Simulation summary

Compound, Space group, Functional, Result
Pt2PdGa, "P4/mmm, tetragonal", r2SCAN, C11 286 GPa; C12 192 GPa; C13 182 GPa; C33 274 GPa; C44 75.5 GPa; C66 93.7 GPa
AgTaF6 (silver hexafluorotantalate), "P4_2/mcm, tetragonal", r2SCAN, C11 54.7 GPa; C12 37.8 GPa; C13 32.3 GPa; C33 52.0 GPa; C44 1.0 GPa; C66 8.5 GPa
La6InSn, "P4/mmm, tetragonal", r2SCAN, ħω_p 3.36 eV; rms Fermi velocity ⟨v_F²⟩^(1/2) 3.58 ×10⁵ m/s; ρ·λ 16.6 ×10⁻¹⁶ Ω m²; smallest intraband plasma frequency 3.35 eV; largest principal value of ωp 3.37 eV; resistivity × MFP along the best axis 16.6 ×10⁻¹⁶ Ω m²
Gd2IrPb, P4/mmm, r2SCAN, gadolinium 5d occupation number per atom 2.1; occupied Gd 5d band centre relative to EF -2.61 eV; gadolinium 4f occupation number per atom 7.1; occupied Gd 4f band centre relative to EF -5.49 eV; iridium 5d occupation number per atom 8.0; occupied Ir 5d band centre relative to EF -2.81 eV
EuCuSF, "P4/nmm, tetragonal", r2SCAN, width of the fully spin-polarized energy window below the VBM 1.57 eV; spin splitting between the conduction band edges 0.38 eV
LiRhAl2, "Fm-3m, cubic", r2SCAN, Li–Al nearest-neighbor distance 2.60 angstrom; Rh–Al nearest-neighbor distance 2.60 angstrom
In3Ga11, "Immm, orthorhombic", r2SCAN, ρλ along the worst axis 14.0 ×10⁻¹⁶ Ω m²
La2AgZn3Sn4, "P-4m2, tetragonal", r2SCAN, perceptual lightness L* 81; CIELAB red-green coordinate a* -1; colour coordinate b* 0.00; metric chroma C*ab 1
K2TbTmTe4, "P2/m, monoclinic", r2SCAN+rVV10 shifted to the HSE06 gap, refractive index n (λ → ∞) 2.50; high-frequency dielectric constant 6.25; RI at 589 nm 2.79; Δn(λ → ∞) 0.173; birefringence at 589 nm 0.312; photon energy at which the direct absorption coefficient reaches 1 μm⁻¹ 2.89 eV
CaPd2Zn3, "P6/mmm, hexagonal", r2SCAN, C11 134 GPa; C12 58.0 GPa; C13 80.7 GPa; C33 195 GPa; C44 42.7 GPa
La2NiIr3Al4, "P-4m2, tetragonal", r2SCAN, average interband contribution to Im(ε) in the 800–2500 nm range 35
C14H11EuN2O11, P-1, r2SCAN+rVV10, width of the fully spin-polarized energy window below the VBM 0.12 eV; spin splitting between the conduction band edges 2.21 eV
C14H10O4, P2/c, r2SCAN+rVV10, ΔHf -0.31 eV/atom
Sr2P7I, "P2_13, cubic", r2SCAN+rVV10, mean Bader basin volume V_Bader of Sr 19.4 Å3; mean Bader basin volume V_Bader of P 23.4 Å3; mean Bader basin volume V_Bader of I 43.5 Å3
Y2Rh4SnGe3, "P-4m2, tetragonal", r2SCAN, density of electronic states at εF 0.50 per eV per atom
BaIrZn2Sn, "P4/mmm, tetragonal", r2SCAN, imaginary part of the interband dielectric function at 0.5 eV 4.9; imaginary part of the interband dielectric function at 0.75 eV 7.4; imaginary part of the interband dielectric function at 1 eV 8.7; imaginary part of the interband dielectric function at 1.25 eV 9.8; imaginary part of the interband dielectric function at 1.5 eV 12; imaginary part of the interband dielectric function at 2 eV 14
Ni5SiSb, "P4/mmm, tetragonal", r2SCAN, nearest-neighbour Ni–Ni distance 2.41 angstrom; Ni–Si nearest-neighbor distance 2.41 angstrom; Ni–Sb nearest-neighbor distance 2.55 angstrom
CuC10O2N2H8S2, P-1, r2SCAN+rVV10, absolute value of the nuclear quadrupole coupling constant of copper 37.5 MHz; highest nuclear quadrupole resonance frequency of copper 20.9 MHz; Vzz(O) 25.3 ×10²¹ V/m²; (Vxx − Vyy)/Vzz at the O site 0.10; absolute value of the nuclear quadrupole coupling constant of oxygen 15.7 MHz; highest nuclear quadrupole resonance frequency of oxygen 4.69 MHz
Li4P2O8·4H2O, P21/c, r2SCAN, C11 64.8 GPa; C12 30.4 GPa; C13 30.8 GPa; C22 67.2 GPa; C23 23.0 GPa; C33 74.5 GPa
C2H9N4O4P, "Cc, monoclinic", r2SCAN+rVV10, H–N nearest-neighbor distance 1.01 angstrom; H–O nearest-neighbor distance 1.02 angstrom; C–O nearest-neighbor distance 1.24 angstrom; C–N nearest-neighbor distance 1.32 angstrom; H–P nearest-neighbor distance 1.40 angstrom; P–O nearest-neighbor distance 1.50 angstrom
Y3Fe3Bi, "P6_3/m, hexagonal", r2SCAN, ħω_p 1.82 eV; rms Fermi velocity ⟨v_F²⟩^(1/2) 2.18 ×10⁵ m/s; ρ·λ 35.5 ×10⁻¹⁶ Ω m²; smallest intraband plasma frequency 1.71 eV; largest principal value of ωp 2.03 eV; resistivity × MFP along the best axis 28.8 ×10⁻¹⁶ Ω m²
Mn2NiPt9, "P4/mmm, tetragonal", r2SCAN, Ni–Pt nearest-neighbor distance 2.73 angstrom; nearest-neighbour Pt–Pt distance 2.73 angstrom; Mn–Pt nearest-neighbor distance 2.75 angstrom
Hf2CuZn3, "Pmm2, orthorhombic", r2SCAN, ΔHf -0.23 eV/atom
Ti13Ni2, "P-1, triclinic", r2SCAN, ħω_p 1.74 eV; rms Fermi velocity ⟨v_F²⟩^(1/2) 1.36 ×10⁵ m/s; ρ·λ 24.0 ×10⁻¹⁶ Ω m²; smallest intraband plasma frequency 1.61 eV; largest principal value of ωp 1.92 eV; resistivity × MFP along the best axis 20.1 ×10⁻¹⁶ Ω m²